{"compound": "single water molecule incorporated molecularly or as two hydroxyl groups in melt-quenched amorphous InGaZnO4 (270 K/ps)", "system": "charge 0, as two hydroxyls, with O bonded to Ga at 1.97 Å, In at 2.31 Å, In at 2.33 Å, and O bonded to Ga at 1.94 Å, In at 2.22 Å", "method": "r2SCAN", "remark": "a learned potential made the glass", "harmonic frequency of the defect's highest localized mode with the host clamped [cm^-1]": 3640, "Bader charge averaged over those O atoms [e]": -1.30}